* free-standing (211) slab of antipolar orthorhombic (Pbca) ZrO2 with 5 cation layers, indexing cell 10.1 Å × 5.3 Å × 5.1 Å, H2O uptake of 4 per 91 Å² per side: LDA on r2SCAN+rVV10 geometries (remark: not checked against measurements; sensitive to the arrangement of H) magnitude of the difference between its faces' vacuum levels 0.00 eV
* a free-standing (112) film of 8 cation layers cut from tetragonal (P42/nmc) HfO2, indexed on a 3.6 × 3.6 × 5.2 Å cell, with 1 H2O taken up on each face per 36 Å² cell: PBEsol on r2SCAN+rVV10 geometries (remark: not checked against measurements; it may have no barrier to the lower form; sensitive to the arrangement of H; only metastable) magnitude of the difference between its faces' vacuum levels 0.19 eV